Calculated properties

Calculations on CaTiPt2Al (I-4m2, tetragonal) with r2SCAN yield a ρλ along the c-axis of 22.35 10⁻¹⁶ Ω m².